PBEsol on HSE06 geometries gives the W(Hf)–Mg(Hf) pair in baddeleyite-type HfO2 (charge -2, spin 1, about C1 symmetry, nucleus: O with 1 Hf at 1.99 Å, 1 W at 2.00 Å and 1 Mg at 2.03 Å, 2.0 Å from the atom with the most spin) an isotropic ¹⁷O hyperfine coupling a of -0.09 MHz, an axial ¹⁷O hyperfine coupling b (A∥ = a + 2b) of -2.05 MHz, a quadrupole coupling eQVzz/h of ¹⁷O of -2.25 MHz and a net spin on the atom (in its Voronoi cell) of 0.053 electrons.